{"formula": "Se2F", "sg": "#1", "case": "Cl-for-Se substitution (Cl(Se)) (site 4 of 4), doped with 4.17% chlorine", "xc": "r²SCAN+D3(BJ)", "lattice parameter a [Å]": 4.823, "lattice parameter b [Å]": 5.547, "c lattice constant [Å]": 6.197, "average distance from the dopant site to its 2 nearest neighbors [Å]": 2.704, "per-atom volume change ΔV/V0 [%]": 1.197}